- ordered GaSe0.75S0.25 in P3m1, neutral gallium on the sulfur site, 32-atom simulation cell, -2.4% equibiaxial strain parallel to (0001): PBE+D3(BJ) (remark: doubtful: the moment doesn't fit the electron count, so bands are partly filled on this k-mesh) total spin moment m_s of the cell 0.776 μB, max. atomic spin moment m_s 0.143 μB
- ordered W0.75Mo0.25S0.25Se1.75 in P3m1, rhenium dopant on a tungsten site (site 3 of 3), sublattice concentration 1/9: PBE+D3(BJ) (remark: doubtful) total spin moment m_s of the cell 0.421 μB, max. atomic spin moment m_s 0.119 μB